DFT results

At the r2SCAN+D4 level, Cd$_{2}$OF$_{2}$ (space group #115) shows a volume of 14 Å³/atom.
According to r2SCAN, harmonic, Cu2HgSnS4 (space group I-42m) (element: Cu) has a lowest optical phonon at Γ (negative if imaginary) by r2SCAN of 45 cm⁻¹, a highest phonon at Γ without the LO shift by r2SCAN of 343 cm⁻¹, a lowest phonon among the waves that double the cell (negative if imaginary) by r2SCAN of 32 cm⁻¹, a most imaginary phonon (negative, or 0 if there is none) by r2SCAN of 0 cm⁻¹, a top of the phonon spectrum by r2SCAN of 351 cm⁻¹ and a mean phonon frequency by r2SCAN of 178 cm⁻¹.
According to PBEsol, NbN (space group R-3m) has a density of 8.47 g/cm³ and a states at Fermi level of 0.48 per eV per atom. Measurements on NbN (B1 (NaCl), Fm-3m) find a density of 8.43 g/cm³.
At the r²SCAN level, HfTiMo (space group #74) shows a density of 9.85 g/cm³, a cohesive energy of 5.62 eV/atom and a states at Fermi level of 1.326 per eV per atom.
According to r2SCAN, from the optical spectrum, MoI$_{2}$F$_{6}$ (space group #69) has a plasma energy of the free electrons of 4.13 eV.
At the isotropic Eliashberg theory in r2SCAN level, SrPtAl (space group #129) shows a superconducting temperature by isotropic Eliashberg theory in r2SCAN of 0.3 K.
According to r²SCAN, ScSn (space group #141) has a volume of 24 Å³/atom.
According to r²SCAN, KF7 (space group I-43m) has a density of 2.30 g/cm³, an energy above competing phases of 39 meV/atom and a cohesive energy of 1.65 eV/atom.
According to r2SCAN+rVV10, TlBrF$_{4}$ (space group #140) has a volume of 19 Å³/atom.
At the r²SCAN level, Y$_{3}$ZnC (space group #63) shows a share of sunlight that a flat surface absorbs of 51 %, a plasmonic quality −ε1/ε2 at 532 nm of 0.00, a reflectance at 532 nm of 40 %, a transmittance of daylight through a film 10 nm thick of 42 %, a contrast of the reflectance between polarisations at 532 nm of 12 points and a ratio of the second-greatest to the greatest of the three principal plasma energies of 0.83.
At the HSE06 level, Sc$_{3}$AlB (space group #221) shows a density of 2.86 g/cm³.
At the r2SCAN+rVV10 level, NaPbBiSe$_{3}$ (space group #6) shows an energy above competing phases of 19 meV/atom.